We ran PBE+D3(BJ) on SnAl4 in R-3m, No. 166 and found that its average DOS within approximately ±0.2 eV of the Fermi level is 0.434 states/eV per atom.